Within WC, the neutral O interstitial in PbCd₃S₄ (lead cadmium sulfide) (#6) (32 atoms per supercell, pure elements as reference) (remark: doubtful: it includes the strain energy of another functional's geometry) is found to have an E_f of 0.11 eV.
A (110)-oriented surface of HfAuAg intermetallic (#123) (9.9 Å thin film) was studied in PBEsol, where its surface energy equals 1.37 J m⁻².
A (100)-oriented surface of Cs₂NbSeCl₅ (#107) (3.6 Å thin film) was studied in r2SCAN, where its calculated VBM–CBM gap equals 2.14 eV.
Within optB88-vdW, BaMgPb intermetallic (#129) is found to have a D(E) averaged from about 0.4 eV below to about 0.4 eV above EF of 0.254 states/eV per atom.
Within PBEsol, Hf2Zr4S3 (P-1) is found to have a D(E) averaged from about 0.4 eV below to about 0.4 eV above EF of 0.488 states/eV per atom, a Voigt–Reuss–Hill shear modulus of 52.40 GPa, a polycrystalline Young's modulus (Hill) of 139.0 GPa, a frequency of the highest optical mode at Γ in the computed cell of 377.7 1/cm, a ΔE_mix vs. P3̄m1 Zr₂S and P3̄m1 Hf₂S of 1.753 meV per atom and a ν_VRH of 0.327.
Within optPBE-vdW, a neutral Sn interstitial in ordered Sn₀.₅Ge₀.₂₅Si₀.₂₅ (#6) (supercell size: 24 atoms) is found to have a D(E) averaged from about 0.4 eV below to about 0.4 eV above EF of 0.195 states/eV per atom.
Within B1WC, a Sb-on-As substitution (site 2 of 3) in Ga₅Al₂PAs₆ (#119) (on 1 of 12 sublattice sites) is found to have a calculated maximum gap around the Fermi energy of 1.478 eV and a calculated occupied-unoccupied gap of 1.478 eV.
A Fe-on-Rh substitution in Hf₃Rh₂In₃ intermetallic (#189) (on 1 of 6 sublattice sites) was studied in PBEsol (remark: doubtful), where its substitution energy E_sub equals 1.13 eV.
The (100) surface of Zr6MoRh (I4/mmm) (11.6 Å film) was studied in HISS, where its calculated VBM–CBM gap equals 0.00 eV.
ZrNbSn2Te7Se (Pm) was studied in MACE-MPA-0 (machine-learned potential) (remark: doubtful: it includes the strain energy of another functional's geometry), where its ΔEf equals -0.42 eV per atom.
Within HSE06, Rh₃Pt intermetallic (#221) is found to have a D(E) averaged from about 0.4 eV below to about 0.4 eV above EF of 1.037 states/eV per atom.
The (0001) surface of Mg3V2O8 (R-3m) (13.7 Å film) was studied in HSE06, where its average distance from each atom to its closest neighbor equals 1.745 Å, its slab thickness d between the centres of the outermost atoms equals 11.58 Å and its minimum nearest-neighbour distance equals 1.662 Å.
Within r²SCAN+rVV10, a Ta-on-Zr substitution in ZrCoSi (zirconium cobalt silicide) (#62) (on 1 of 8 sublattice sites) is found to have a D(E) averaged from about 0.4 eV below to about 0.4 eV above EF of 0.635 states/eV per atom.
Within HSE06, a neutral vacant Se site (site 1 of 3) in a sheet of ordered W₀.₅Mo₀.₅S₀.₅Se₁.₅ (supercell size: 36 atoms) (remark: doubtful) is found to have an E_vac − E_VBM of 5.91 eV.
A (110)-oriented surface of CdSnBi₂ intermetallic (#122) (7.1 Å thin film) was studied in PBEsol, where its D(E) averaged from about 0.2 eV below to about 0.2 eV above EF equals 0.175 states/eV per atom.
Within LDA, the (100) surface of MgPt2Al (I4/mmm) (4.1 Å film) (remark: doubtful: it includes the strain energy of another functional's geometry) is found to have a surface energy of 1.62 J m⁻².
MgZn5Se4Te2 (P31m) was studied in HISS, where its electron effective mass m* equals 0.16 m_0.
A (001)-oriented surface of AgCuF₃ (silver copper fluoride) (#62) (5.5 Å thin film) was studied in r2SCAN (remark: doubtful), where its E_vac − E_VBM equals 6.44 eV.
A (010)-oriented surface of Fe₅Ni intermetallic (#12) (7.3 Å thin film) was studied in PBEsol (remark: not the ground state), where its surface energy equals 3.05 J m⁻².
A neutral Sc-on-Mo antisite in CaSc₂MoO₆ (calcium scandium molybdenum oxide) (#146) (supercell size: 40 atoms) was studied in r2SCAN, where its calculated maximum gap around the Fermi energy equals 2.188 eV and its calculated occupied-unoccupied gap equals 0.000 eV.
Within PBEsol, TaV₂N₃ (tantalum vanadium nitride) (#155) is found to have a D(E) averaged from about 0.4 eV below to about 0.4 eV above EF of 0.191 states/eV per atom, a Voigt–Reuss–Hill shear modulus of 254.0 GPa, a polycrystalline Young's modulus (Hill) of 615.2 GPa, a frequency of the highest optical mode at Γ in the computed cell of 679.8 1/cm, a ΔE_mix vs. P6̄m2 TaN and P6̄m2 VN of 27.77 meV per atom and a ν_VRH of 0.211.
Within N12, MnFe₂Ni intermetallic (#187) is found to have a D(E) averaged from about 0.4 eV below to about 0.4 eV above EF of 1.767 states/eV per atom, a spin polarization near the Fermi level of -15.84 % and a maximum local spin moment of 2.454 μB.
Within sX-LDA, Pb₂TeO₅ (#12) is found to have a calculated VBM–CBM gap of 2.48 eV.
Within HSEsol, NaCuZnSnS₄ (#82) is found to have a hole eff. mass (directional harmonic avg.) of 0.610 m_0 and a ΔE_mix vs. I4̄2m Na₂ZnSnS₄ and I4̄2m Cu₂ZnSnS₄ of 30.49 meV per atom.
Within r2SCAN, a Re-on-Zn substitution in LiNbO3-type zinc tin trioxide (on 1 of 8 sublattice sites) (remark: doubtful: differences from other cells or methods may come from unequal k-meshes, smearings or other settings) is found to have a maximum local spin moment of 1.696 μB.
Hf₃In₄ intermetallic (#127) was studied in PBEsol, where its volume per atom equals 22.6 A^3/atom.
K2ScSbTe4 (P2/m) was studied in LDA, where its volume per atom equals 32.0 A^3/atom.
Within HSE06, Cr substituting for Ag in Ag2ZnSnS4 (I-42m) (10% Cr) is found to have a net spin magnetisation per cell of 5 μB and a maximum local spin moment of 4.029 μB.
Within r2SCAN, a neutral Co interstitial in HgCoC4N4S4 (C2) (28-atom cell) is found to have a net spin magnetisation per cell of 7 μB and a maximum local spin moment of 2.487 μB.
Within HSE06, F substituting for O (site 2 of 4) in WTi2IrO8 (Cmm2) (3.12% F) (remark: doubtful: this method may have relaxed the cell to another structure than the given one) is found to have a D(E) averaged from about 0.4 eV below to about 0.4 eV above EF of 0.093 states/eV per atom.
Sr₂Ag₄Zn₃In intermetallic (#21) was studied in r2SCAN, where its D(E) averaged from about 0.4 eV below to about 0.4 eV above EF equals 0.456 states/eV per atom.
Zr₅MnSb₂ (zirconium manganese antimonide) (#140) was studied in PBEsol (remark: without LO-TO splitting), where its highest Γ-point phonon frequency equals 252 1/cm.